First-principles data

compound  system  theory  remark  E_des(product) [eV]
α-cristobalite SiO2(101) with 4.9 F per nm²  etch step (*O)2SiF2 + HF(g) + H2O(g) → (*O)SiF3 + *OH + H2O(g) (HF breaking the Si-O back bond, with H2O as the proton's relay; once the site has reacted with 1 HF), 1.63 nm² cell  ωB97M-V//r2SCAN+rVV10  not checked against measurements; a better way to the gas may need less  0.48